Simulation summary

rutile tin dioxide (space group P4$_{2}$/mnm), C$_{\mathrm{O}}$, charge +3, spin 1/2, about C1 symmetry, nucleus: Sn with 5 O at 2.00 to 2.04 Å, 2.81 Å from the atom with the most spin by PBEsol on HSE06 geometries (remark: this charge is never the stable one; a lower, rearranged state exists; the isotropic part lacks core polarization) → Fermi contact term of the ¹¹⁹Sn hyperfine interaction -839 MHz, A$_{dip}$(¹¹⁹Sn) (A∥ = A$_{iso}$ + 2A_dip) -40.3 MHz
gallium nitride, Sn$_{\mathrm{Ga}}$-F$_{\mathrm{i}}$ pair, charge +1, spin 1/2, about C1 symmetry, nucleus: Sn with 4 N at 2.05 to 2.07 Å and 1 F at 2.23 Å, part of the defect, 4.08 Å from the atom with the most spin by r2SCAN on HSE06 geometries (remark: the isotropic part lacks core polarization) → Fermi contact term of the ¹¹⁹Sn hyperfine interaction 15.9 MHz, A$_{dip}$(¹¹⁹Sn) (A∥ = A$_{iso}$ + 2A_dip) -1.20 MHz